DFT results

r²SCAN+rVV10 gives SnPbAs2 (R3m) a DOS within ~0.2 eV of EF of 0.418 states/eV per atom, an avg. Fermi velocity vF of 7.882 10⁵ m/s, a G_VRH of 18.64 GPa, a Hill Young's modulus EH of 50.78 GPa, a stiffness matrix element C11 of 97.39 GPa and a stiffness matrix element C12 of 36.65 GPa.
SevenNet-0 (machine-learned potential) predicts that Hf2Nb3MoN6 (Amm2) has a ΔHf of -1.1 eV atom⁻¹.
PBEsol predicts that Pb2HfNbO6 (P4/mmm) (remark: doubtful) has a DOS within ~0.2 eV of EF of 0.403 states/eV per atom.
PBEsol gives KFeF6 (R-3) (on the lattice of KOsF6) (remark: doubtful) an electron effective mass of 6.00 mₑ.
MACE-MPA-0 (machine-learned potential) gives BaMgZnBi2 (Cmc21) a G_VRH of 14.82 GPa, a Hill Young's modulus EH of 38.64 GPa, a Poisson's ratio (Voigt–Reuss–Hill average) of 0.303, a longitudinal wave speed cL in a polycrystal of 2.791 km/s, a polycrystalline transverse sound velocity of 1.483 km/s and a Debye temperature (elastic) of 155.8 K.
LDA gives GaNbO4 (C2/m) (uniaxially strained by +1.5% along [100]) (remark: doubtful) a harmonic mean of the directional hole effective masses of 2.748 mₑ.
PBEsol predicts that Ga3B3As4Bi2 (P3m1) (+4.5% uniaxial strain along [11-20], other dimensions held) has a calculated energy band gap of 0.0 eV.
PBEsol predicts that TaPd6Bi (P4/mmm) has an atomic volume of 16 Å³ per atom.